Simulation summary

diamond cubic Si, selenium–vacancy pair, charge +1, spin 1/2, about Cs symmetry, nucleus: Si with 4 Si at 2.35 to 2.36 Å, 5.92 Å from the atom with the most spin, mean of 2 alike | r2SCAN on HSE06 geometries (remark: the isotropic part lacks core polarization) | isotropic ²⁹Si hyperfine coupling a -12.5 MHz | axial ²⁹Si hyperfine coupling b (A∥ = a + 2b) -2.04 MHz